DFT results

| compound | symmetry | method | remark | result |
|---|---|---|---|---|
| CaYCu2 | P4/mmm | r²SCAN | - | NN Y–Cu separation 2.91 Å; NN Ca–Cu separation 3.18 Å |
| Nb2Ru2In | Cmcm, No. 63 | r²SCAN | - | orbital-resolved DOS at EF for Nb 4d (eV⁻¹ per Nb atom) 0.31; orbital-resolved DOS at EF for Ru 4d (eV⁻¹ per Ru atom) 0.23; orbital-resolved DOS at EF for In 5s (eV⁻¹ per In atom) 0.011; orbital-resolved DOS at EF for In 5p (eV⁻¹ per In atom) 0.082 |
| Nb6ZnSn | Cmmm | r²SCAN | - | elastic constant C11 225 GPa; elastic constant C12 144 GPa; elastic constant C13 140 GPa; elastic constant C22 230 GPa; elastic constant C23 130 GPa; elastic constant C33 231 GPa |
| Ba6Ru3O12Cl2 | P-3m1, No. 164 | r²SCAN | - | distance to the convex hull 11 meV atom⁻¹; crystal binding energy relative to isolated atoms 5.27 eV atom⁻¹; D_calc 5.21 g/cm^3 |
| ZrTi3 | Cmcm | r²SCAN | - | mean interband ε″ (800–2500 nm) 45 |
| La2Bi2OS4F | P-4m2, No. 115 | r²SCAN | - | principal component of the electric field gradient at the lanthanum site -10.8 ×10²¹ V/m²; quadrupole asymmetry parameter for lanthanum 0.62; size of the La NMR quadrupolar coupling CQ 53.9 MHz; highest NQR transition frequency for La 11.1 MHz; principal component of the electric field gradient at the bismuth site 23.8 ×10²¹ V/m²; quadrupole asymmetry parameter for bismuth 0.07 |
| Sc4Te4Se | C2/m, No. 12 | r2SCAN+rVV10 | - | bulk modulus 54 GPa |
| KCu2PdBr8 | P-1, No. 2 | r2SCAN+U+rVV10 | - | size of the Cu NMR quadrupolar coupling CQ 35.5 MHz; highest NQR transition frequency for Cu 20.1 MHz |
| BaAgSn2Se6 | C2/c, No. 15 | r2SCAN+rVV10 | - | density of states at the Fermi level 0.30 per eV per atom |
| Ag7Au2In2 | C2/m, No. 12 | r²SCAN | - | total DOS at the Fermi energy calculated with SOC 0.29 per eV per atom |
| YAg2Sb2 | Cmcm | r²SCAN | - | bare plasma frequency ωpl 4.56 eV; root-mean-square Fermi velocity 8.30 ×10⁵ m/s; ρ0λ product 21.3 ×10⁻¹⁶ Ω m²; plasma frequency along the direction where it is lowest 2.77 eV; highest plasma frequency ωp in any direction 5.42 eV; ρλ product along the best axis 15.6 ×10⁻¹⁶ Ω m² |
| NaAg2Bi3Se6 | C2/m, No. 12 | r2SCAN+rVV10 | - | V/N 24.9 Å3/atom |
| YSc4Pt5 | P4/mmm, No. 123 | r²SCAN | - | density of states at the Fermi level 0.45 per eV per atom |
| BaZrO3 (barium zirconate) | R-3, No. 148 | r²SCAN | - | NN Zr–O separation 2.07 Å; NN Ba–O separation 2.60 Å |
| Sm2Pd2Cd | P4/mbm, No. 127 | r²SCAN | - | bare plasma frequency ωpl 3.77 eV; root-mean-square Fermi velocity 4.29 ×10⁵ m/s; ρ0λ product 16.2 ×10⁻¹⁶ Ω m²; plasma frequency along the direction where it is lowest 3.60 eV; highest plasma frequency ωp in any direction 3.85 eV; ρλ product along the best axis 15.6 ×10⁻¹⁶ Ω m² |
| CuAuGa | P42/mmc, No. 131 | r²SCAN | - | NN Cu–Au separation 2.57 Å; NN Cu–Ga separation 2.57 Å |
| Rb2SmAcSe4 | P2/m, No. 10 | r2SCAN+rVV10 | 4f levels left out | distance to the convex hull 13 meV atom⁻¹; D_calc 5.33 g/cm^3 |
| CsCl-type IrGa | Pm-3m | r²SCAN | - | bare plasma frequency ωpl 4.84 eV; root-mean-square Fermi velocity 7.21 ×10⁵ m/s; ρ0λ product 18.9 ×10⁻¹⁶ Ω m² |
| Ag3Au7Al2 | P-1, No. 2 | r²SCAN | - | density of states at the Fermi level 0.28 per eV per atom |
| Y2O(CN2)2 | C2/c, No. 15 | r²SCAN | - | NN C–N separation 1.22 Å; NN Y–O separation 2.28 Å |
| Ba2Pt4GaSb3 | P-4m2, No. 115 | r²SCAN | - | real part of the dielectric function at 633 nm -3.3; optical dielectric constant (imaginary part, 633 nm) 14 |
| K2Cd(N3)4 | C2/m, No. 12 | r²SCAN | - | closest N–N contact distance 1.15 Å; NN Cd–N separation 2.33 Å; NN K–N separation 2.80 Å |
| C6H7NO3S | P21/c, No. 14 | r2SCAN+rVV10 | - | size of the S NMR quadrupolar coupling CQ 1.62 MHz; highest NQR transition frequency for S 0.916 MHz |
| URuB4 | Cmmm | r²SCAN | - | worst-axis resistivity scaling figure of merit ρ0 × λ 26.7 ×10⁻¹⁶ Ω m² |